HSE06 ΔSCF on r2SCAN+rVV10 geometries run on hydroxylated (-111) surface of monoclinic HfO2 with 2.3 terminal and 2.3 bridging OH groups per nm², surface Hf atom (bonded to 6 O, and to C and Zn of the adsorbate; 1.6 Å below the adsorbate-free surface's top heavy atom) beside intact adsorbed ZnMe2, coverage 0.76 per nm² (remark: its lab check passed, but had no case like this; less sure for a transition metal in a compound) finished: Hf 4f7/2 CLS relative to the substrate component = 0.20 eV
PBEsol ΔSCF on r2SCAN+rVV10 geometries run on OH-terminated anatase TiO2(001) (4.7 terminal OH nm⁻²), Hf atom (bonded to 4 Br, and to 4 O of the surface) of intact adsorbed HfBr4, coverage 0.78 per nm² (remark: not checked against measurements; the real surface's full reconstruction is left out; less sure for a transition metal in a compound) finished: Hf 4f7/2 binding energy shift relative to Hf bonded to 4 Br in gas-phase HfBr4 = -1.57 eV